{"formula": "β-Si3N4", "sg": "P63/m", "case": "O on N's site next to a vacancy of N, charge -1, spin 1/2, on the N site with 3 Si at a mean 1.73 Å and the N site with 3 Si at a mean 1.74 Å, about Cs symmetry, nucleus: N with 3 Si at 1.72 to 1.90 Å, 1.9 Å from the atom with the most spin, mean of 2 alike", "xc": "r2SCAN on HSE06 geometries", "¹⁴N nuclear quadrupole coupling constant [MHz]": -2.24, "spin-up minus spin-down electron count in the atom's Voronoi cell [electrons]": 0.043}
{"formula": "amorphous In-Ga-Zn oxide (In:Ga:Zn = 3:1:2)", "case": "In atom (bonded to 6 O at 2.08 to 2.32 Å), defect-free, quenched sample 4", "xc": "r2SCAN meta-GGA", "remark": "such values missed their lab check, which had only other elements; a learned potential made the glass", "C_Q (e²qQ/h) of ¹¹⁵In [MHz]": -150, "quadrupole asymmetry parameter η": 0.71}
{"formula": "CCN/θ-CuAl₂(001) (Al-terminated)", "xc": "rev-vdW-DF2", "net charge of the adsorbed species by Bader analysis [e]": -2.45, "work function change upon adsorption at one adsorbate per 1.46 nm² [eV]": 0.26, "wavenumber of the stiffest harmonic adsorbate mode [cm-1]": 1890}
{"formula": "InGaZnO₄ in the amorphous phase", "case": "Zn atom (bonded to 4 O at 1.89 to 2.06 Å) (the lower in coupling of 2 such), defect-free, melt-quenched sample 4", "xc": "LAK on r2SCAN geometries", "remark": "such values missed their lab check; a learned potential made the glass", "C_Q(⁶⁷Zn) [MHz]": -25.6}
{"formula": "LuCoGe₂", "sg": "Cmcm", "case": "after r2SCAN structural relaxation, unit cell with a < c < b", "xc": "r2SCAN meta-GGA", "ρ₀λ product along a (constant mean free path approximation) [×10⁻¹⁶ Ω m²]": 11.3, "product of bulk resistivity and electron mean free path for current along b, with constant mean free path [×10⁻¹⁶ Ω m²]": 37.5, "ρ₀λ product along c (constant mean free path approximation) [×10⁻¹⁶ Ω m²]": 8.83, "ρ0λ from the directionally averaged conductivity in the constant-mean-free-path approximation [×10⁻¹⁶ Ω m²]": 13.1}
{"formula": "O-loss channel forming SeF₄⁻ in DEA to gaseous SeOF₄", "xc": "PBE0-D3(BJ)//ωB97X-D3(BJ)", "remark": "not checked against measurements", "thermochemical reaction threshold ΔE(0 K) [eV]": -0.57}
{"formula": "dried amorphous SiO2, with strained, exposed Si and 1.4 free OH per nm²", "case": "reaction PH2(tBu) → PH2* + tBu* (opening one of the surface's Si-O bonds; PH2(tBu) = (tert-butyl)phosphine), 1.45 nm² cell", "xc": "r2SCAN+rVV10", "remark": "this method missed its lab check on barriers; one patch of a glass that a learned potential made; the slab has a lower form", "reaction barrier from the adsorbed state [eV]": 1.93, "ETS relative to the separated reactants [eV]": 0.66}
{"formula": "gaseous SiFI3⁺", "case": "doublet, cation of: fluorotriiodosilane", "xc": "ωB97X-D3(BJ)", "Si partial atomic charge (Hirshfeld) [e]": 0.34, "F partial atomic charge (Hirshfeld) [e]": -0.14, "Hirshfeld q_min(I) [e]": 0.17, "maximum I partial atomic charge (Hirshfeld) [e]": 0.31, "Hirshfeld spin on Si": 0.01, "Hirshfeld spin on F": 0.00}
{"formula": "BHN(CH₃)₂(a) → N(CH₃)₂(a) + BH(a) on the tungsten (110) surface", "xc": "optB88-vdW//rev-vdW-DF2", "remark": "not checked against measurements", "reaction energy E_rxn, non-interacting separate adsorbates [eV]": 0.32}
{"formula": "the reaction RuCl(CO)* → Ru(CO)* + Cl* on Ru(0001)", "xc": "harmonic transition-state theory on optB88-vdW//rev-vdW-DF2", "remark": "the same calculation in rev-vdW-DF2 missed its lab check on barriers", "log₁₀ of the forward rate constant kf (s⁻¹) at 200 °C": 8.5, "log₁₀ of the forward rate constant kf (s⁻¹) at 300 °C": 9.2, "log₁₀ of the forward rate constant kf (s⁻¹) at 400 °C": 9.7, "log10 of the reverse rate coefficient in s⁻¹ per surface site at 300 °C, for unit coverages of the reacting species": 10.9}
{"formula": "the reaction SiF2I* → SiFI* + F* on Si-terminated C54-TiSi2(111)", "xc": "harmonic transition-state theory on RPBE//rev-vdW-DF2", "log₁₀ of the forward rate constant kf (s⁻¹) at 200 °C": 7.3, "log₁₀ of the forward rate constant kf (s⁻¹) at 300 °C": 8.2, "log₁₀ of the forward rate constant kf (s⁻¹) at 400 °C": 8.9, "log10 of the reverse rate coefficient in s⁻¹ per surface site at 300 °C, for unit coverages of the reacting species": 10.7}
{"formula": "silicon-I", "case": "substitutional silver impurity (Ag_Si)", "experimental value": "Si (Fd-3m): defect level above the valence band = 0.32 eV (for Ag, donor), defect level above the valence band = 0.34 eV (for Ag, 300 K, acceptor)", "xc": "G0W0 from r2SCAN + r2SCAN relaxation energies", "remark": "less sure for a partly filled d or f shell; not converged with the cell's size; not checked against measurements", "ε(1+/0) − Ev [eV]": 0.38, "ε(0/1-) − Ev [eV]": 0.92}
{"formula": "Si₀.₂₅Ge₀.₇₅(001)-2×1 with co-adsorbed H on surrounding sites", "case": "reaction SiHCl3(g) → SiHCl2* + Cl* (dissociative adsorption) at the two atoms of one dimer (bare Si and bare Si), surface cell area 2.51 nm²", "xc": "HSE06-D3(BJ)//r2SCAN+rVV10 with a ωB97M-V cluster correction", "remark": "r2SCAN+rVV10 missed its lab check on barriers; one random arrangement of the alloy", "energy barrier measured from the adsorbed state [eV]": 0.25, "ETS relative to separated reactants [eV]": -0.27, "backward reaction barrier [eV]": 2.24, "energetic span of the reaction path (largest rise from any state to a later one) [eV]": 0.25}
{"formula": "anatase-type TiO₂ with Ti-site co-doping by 1 Ba and 2 Ta per 8 formula units", "case": "most stable arrangement identified, P2 cell fully relaxed at 0 GPa", "xc": "r2SCAN+rVV10", "remark": "not checked against measurements", "VBM O fraction": 0.98, "Ti weight at the conduction band minimum (CBM)": 0.92}
{"formula": "non-crystalline In-Ga oxide of metal composition In:Ga = 2:1", "case": "Ga atom (bonded to 4 O; 3.76 Å from the defect) at interstitial H (charge -1; as H on metal; nearest metals Ga at 1.8 Å, In at 1.8 Å, In at 2.9 Å, Ga at 3.0 Å and Ga at 3.3 Å)", "xc": "LAK on r2SCAN geometries", "remark": "such values missed their lab check; a learned potential made the glass; usually not the lowest form at this charge", "gallium-71 quadrupolar coupling C_Q [MHz]": 16.4}
{"formula": "nitrided SiO2 on Si(110)", "case": "Si atom (bonded to 4 O at 1.60 to 1.63 Å; 6.2 Å into the amorphous SiO2 from the interface) in a stack", "xc": "PBEsol ΔSCF on HSE06 geometries", "remark": "atoms' shifts narrowly missed their lab check; one small model of the interface; the frozen core made Si's shifts 12% too large in test molecules; includes this model's interface dipole", "core-level shift (CLS) of Si 2p from its mean binding energy at interior sites of the silicon layer [eV]": 3.66, "initial-state (IS) term of the Si 2p core-level shift (CLS) with the mean line inside the Si taken as zero [eV]": 1.31, "final-state term of ΔEB(Si 2p) relative to the mean line in the Si interior [eV]": 2.35}
{"formula": "splitting of chemisorbed SiClF into adsorbed SiF and a chlorine adatom on Si-terminated MoSi₂(112) with the tetragonal structure", "xc": "harmonic transition-state theory on r2SCAN+rVV10//rev-vdW-DF2", "remark": "the same calculation in rev-vdW-DF2 missed its lab check on barriers", "log₁₀ of the forward rate constant kf (s⁻¹) at 200 °C": 8.4, "log₁₀ of the forward rate constant kf (s⁻¹) at 300 °C": 9.1, "log₁₀ of the forward rate constant kf (s⁻¹) at 400 °C": 9.6}
{"formula": "HfO₂ (polar orthorhombic Pca2₁) doped with Y on 6.25% of the cation sublattice and charge-balanced by vacancies on 1.56% of O sites", "case": "(001) film, in-plane biaxial strain -2%, a single quasi-random Hf₃₀Y₂O₆₃ configuration", "xc": "r2SCAN+rVV10", "effective number of nearest neighbors of Y": 6.3, "d_mean(Y), bond length [Å]": 2.237, "effective number of nearest neighbors of Hf": 6.7, "d_mean(Hf), bond length [Å]": 2.114, "effective number of nearest neighbors of O": 3.4, "d_mean(O), bond length [Å]": 2.117}
{"formula": "non-crystalline Ta₂O₅ with 4.7 surface OH groups per square nanometer", "case": "tetrakis(dimethylamido)hafnium adsorbed on a full inhibitor layer of butanethiol (bound by BuSH + OH* → C4H9S* + H2O; 3.1 per nm²), lateral cell area 1.27 nm², under 10 Pa of gas", "xc": "transition-state theory on ωB97M-V//r2SCAN+rVV10", "remark": "not checked against measurements; one patch of a glass that a learned potential made; the slab has a lower form; with estimated vibrations", "log10 of the fractional coverage of physisorbed or chemisorbed intact molecules in equilibrium with the gas at 250 °C, not counting reactions": -4.4}
{"formula": "gaseous SnF4(PH3)", "case": "name: tetrafluoro(phosphine)tin", "xc": "B2GP-PLYP-D3(BJ)//ωB97X-D3(BJ)", "remark": "not checked against measurements", "IP_vert [eV]": 11.95, "adiabatic IP (cation fragments into a weakly bound complex) [eV]": 9.91, "EA_vert [eV]": 0.66, "adiabatic electron affinity for forming the anion as weakly bound fragments [eV]": 2.00, "VDE (fragmented anion, loosely held together) [eV]": 4.18}
{"formula": "gaseous Ta(iPr)Cl4", "case": "name: tetrachloro(isopropyl)tantalum", "xc": "ωB97M-V//ωB97X-D3(BJ)", "remark": "not checked against measurements", "IP_vert [eV]": 10.00, "adiabatic ionization energy [eV]": 8.44, "EA_vert [eV]": 1.99, "adiabatic electron affinity Eea [eV]": 2.29, "VDE of the anion [eV]": 2.56}
{"formula": "clean Cu(111) surface", "case": "surface Cu atom (bonded to 9 Cu, and to Si of the adsorbate; level with the adsorbate-free surface's top heavy atom; Cu-Cu 2.49 to 2.56 Å, Cu-adsorbate Si 2.33 Å) beside reacted SiH3(NiPr2) (split into C6H16NSi (on Cu) and H (on Cu)), areal coverage of 1.14 per square nanometer", "xc": "r2SCAN ΔSCF on r2SCAN+rVV10 geometries", "remark": "its lab check passed, but had no case like this; other products may be lower", "Fermi-referenced Cu 2p3/2 XPS binding energy calibrated to a single measured peak [eV]": 933.06, "Cu 2p3/2 binding energy shift relative to the substrate peak [eV]": 0.26, "Cu 2p3/2 core-level shift excluding final-state screening, relative to the same line of the substrate [eV]": 0.34, "ΔBE_final(Cu 2p3/2) vs. substrate peak [eV]": -0.08}
{"formula": "Sc-doped polar orthorhombic (Pca2_1) Hf₀.₅Zr₀.₅O₂ with Sc on 6.25% of cation sites, compensating vacancies on 1.56% and uncompensated vacancies on 3.12% of the O sites", "case": "zero external stress, random alloy modelled by one Hf₁₅Zr₁₅Sc₂O₆₁ SQS", "xc": "GGA-PBEsol", "remark": "not checked against measurements", "bulk modulus K (VRH) [GPa]": 202, "polycrystalline shear modulus in the Hill approximation [GPa]": 98}
{"formula": "gaseous WClBr3", "case": "name: tribromochlorotungsten", "xc": "CCSD(T)//ωB97X-D3(BJ)", "remark": "not checked against measurements", "IP_vert [eV]": 7.98, "adiabatic ionization energy [eV]": 7.88, "EA_vert [eV]": 1.74, "adiabatic electron affinity Eea [eV]": 2.36, "VDE of the anion [eV]": 2.84}